First-principles data

β-Ga2O3 [C2/m, monoclinic], defect pair of a carbon substitutional on oxygen and the oxygen vacancy (C_O–V_O), charge -1, spin 1/2, on the O site with 3 Ga at a mean 1.91 Å and the O site with 4 Ga at a mean 2.01 Å, about Cs symmetry, nucleus: O with 3 Ga at 1.83 to 1.95 Å, 3.53 Å from the atom with the most spin, mean of 2 alike
functional: DD-PBE0 on HSE06 geometries
remark: this charge is never the stable one
¹⁷O isotropic hyperfine coupling constant: -8.28 MHz
anisotropic ¹⁷O hyperfine coupling constant b (A∥ = a + 2b): -1.44 MHz
¹⁷O CQ: 5.94 MHz
integrated spin magnetization in the atom's Voronoi volume: 0.012 electrons

gaseous Ni(C2Me2)(CO)3, name: (2-butyne)tricarbonylnickel
functional: G0W0@ωB97X-D3(BJ)//ωB97X-D3(BJ)
remark: not checked against measurements
binding energy of the occupied level numbered 1 from the HOMO, degenerate sets counted once: 7.5 eV
binding energy of the occupied level numbered 2 from the HOMO, degenerate sets counted once: 7.8 eV
binding energy of the occupied level numbered 3 from the HOMO, degenerate sets counted once: 8.7 eV
binding energy of the occupied level numbered 4 from the HOMO, degenerate sets counted once: 8.8 eV
binding energy of the occupied level numbered 5 from the HOMO, degenerate sets counted once: 10.2 eV
binding energy of the occupied level numbered 6 from the HOMO, degenerate sets counted once: 10.8 eV

amorphous multicomponent oxide with In, Ga and Zn cations in a mole ratio of 1:2:1, O atom (neighbours Ga at 1.85 Å (which has 4 O), Zn at 1.92 Å (4 O), In at 2.06 Å (4 O); 3.03 Å from the defect) at an O vacancy (charge 0; the missing O was bonded to 1 In, 1 Ga and 1 Zn; nearest metals Ga at 1.7 Å, Zn at 1.7 Å, In at 2.9 Å, Ga at 3.1 Å and Ga at 3.2 Å), broadening of 1 eV, energy axis shifted so the ZnO peak matches experiment
functional: r²SCAN with a full core hole
remark: not checked against measurements; a learned potential made the glass; includes a lasting rearrangement of the glass
O K-edge σ_abs at peak 1 of 4: 0.91 Mb
cross section at the 2nd of 4 maxima in the O K-edge NEXAFS: 0.90 Mb
maximum cross-section of the 3rd of 4 peaks in the O K-edge absorption spectrum: 0.65 Mb
O K-edge XAS intensity at the top of peak 4 of 4 (as a cross section): 0.44 Mb

isolated slab with 6 metal-atom layers built from bulk ferroelectric Pca21 Hf0.5Zr0.5O2 in the (100) orientation, polarization along c, layer-ordered Hf/Zr, 1×2 surface cell, clean faces, 2 Dy on Hf sites and 1 O vacancy per 51 Å², dopants in the surface cation layer on the side whose vacuum level was lower in the undoped film
functional: one-shot HSE06 on r²SCAN+rVV10 orbitals and geometries
remark: not checked against measurements; the doped film is only metastable; the k-mesh can miss a band edge; 4f levels left out
ionisation potential at the surface with the higher vacuum level before doping: 8.36 eV
surface ionization energy, face with the lower undoped-film vacuum level: 7.20 eV
χ at the face whose vacuum level was higher before doping: 3.16 eV
EA of the face with the lower vacuum level before doping: 2.00 eV
calculated energy gap (counting any surface states): 5.20 eV

oxygen-vacancy–hydrogen complex near the amorphous HfO2/amorphous SiO2 interface (model no. 2), distance from interface 1 into the amorphous HfO2: 0.3 Å
functional: HISS
remark: one site in one model; a metastable level in HSE06; the same calculation in HSE06 missed its lab check
0/-1 trap level above the valence band edge of amorphous HfO2: 4.48 eV

O-precovered Ru(0001) (0.25 ML, hcp sites, 2×2), surface Ru atom (bonded to 9 Ru, and to F of the adsorbate; 1.2 Å below the adsorbate-free surface's top heavy atom; one of 2 alike) beside intact adsorbed SF4, adsorbed at an areal density of 0.99/nm²
functional: PBEsol ΔSCF on r²SCAN+rVV10 geometries
remark: its lab check passed, but had no case like this; at best metastable, as a reacted form is lower; a bond of the surface opens
BE(Ru 3d5/2) relative to the Fermi edge with single-line experimental calibration: 279.63 eV
ΔBE(Ru 3d5/2) vs. the substrate peak: -0.37 eV

Ta [Im-3m, cubic], Cl interstitial at the 1/2⟨111⟩ screw dislocation, b = 1/2⟨111⟩, line direction ⟨111⟩, defect spacing of 8.5 Å along the line
functional: RPBE on PBEsol geometries
remark: the same calculation in r2SCAN missed its lab check
defect–dislocation interaction energy, with attraction counted as positive: 0.64 eV

restructured fluorinated rutile-TiO2(110) slab with bridging and terminal F, 5.2 O per square nanometre each swapped for 2 F, periodic surface cell, 1.15 nm² in area
functional: r²SCAN+rVV10
remark: a rebuilt layer, which a real surface needn't reach; sensitive to the slab's thickness
number of back bonds broken in the simulation cell: 12